DFT results

| Formula | Symmetry | Case | Functional | Result | measured |
|---|---|---|---|---|---|
| Li$_3$Sc$_5$Rh$_2$Cd$_2$ | F$\bar{4}$3m, no. 216 | nonmagnetic calculation | r2SCAN | density 4.43 g/cm³; crystal binding energy relative to isolated atoms 3.55 eV per atom; electronic density of states at the Fermi level N(E$_F$) 0.673 per eV per atom | - |
| BaB$_2$S$_4$ | Cc, no. 9 | - | r2SCAN | density 3.15 g/cm³; ΔE vs. competing phases -47 meV per atom; crystal binding energy relative to isolated atoms 4.90 eV per atom | - |
| TiF$_3$ | Pm, no. 6 | - | r2SCAN+U | density 3.95 g/cm³; ΔE vs. competing phases 190 meV per atom | TiF3 (hexagonal, R-3c): density 2.98 g/cm³ (298 K) |
| Ta$_3$Re$_2$GeSi$_2$ | Cmcm, no. 63 | - | r2SCAN | density 13.90 g/cm³; ΔE vs. competing phases 222 meV per atom; crystal binding energy relative to isolated atoms 6.80 eV per atom; electronic density of states at the Fermi level N(E$_F$) 0.56 per eV per atom | - |
| Ti$_3$Co$_3$BP$_2$ | P$\bar{6}$2m, no. 189 | - | r2SCAN | density 6.28 g/cm³; ΔE vs. competing phases 56 meV per atom; crystal binding energy relative to isolated atoms 5.51 eV per atom; electronic density of states at the Fermi level N(E$_F$) 0.41 per eV per atom | - |
| ordered Na$_{0.375}$Li$_{0.625}$F | F222, no. 22 | - | r2SCAN | density 2.75 g/cm³; ΔE vs. competing phases 47 meV per atom; crystal binding energy relative to isolated atoms 4.18 eV per atom | - |
| PaUMo2B6 | P-6m2 | - | PBE | density 10.10 g/cm³; ΔE vs. competing phases 65 meV per atom; crystal binding energy relative to isolated atoms 6.85 eV per atom; electronic density of states at the Fermi level N(E$_F$) 0.81 per eV per atom | - |
| (PH3S)(PH3Se) | P21 | - | r2SCAN+D4 | density 1.95 g/cm³; ΔE vs. competing phases 48 meV per atom | - |